DFT results

crystal  space group  system  functional  result
NaInS2  R-3m  temperature: 300  r2SCAN  r2SCAN Boltzmann-transport lattice thermal conductivity κl along the best-conducting direction at 300 K 3.36 W m-1 K-1; Tr(κL)/3 of the isotopically pure material at 300 K (BTE, r2SCAN functional) 2.88 W m-1 K-1; relative weight of four-phonon processes in the scattering of heat-conducting phonons at 300 K (r2SCAN Boltzmann transport) 10 %; r2SCAN BTE mean free path Λ50 at 50% thermal conductivity accumulation at 300 K 12.0 nm
Li2CaMg2Tl5  P4/mmm  -  PBEsol  volumetric mass density 8.09 g/cc; DOS at the Fermi level 0.37 per eV per atom
RbAlSi2O6  C2221  -  r2SCAN  computed smallest direct band-gap energy Eg,dir 5.50 eV
Li4AlB6  P-6m2  -  r2SCAN  total magnetic moment per atom 0.0 Bohr magnetons per atom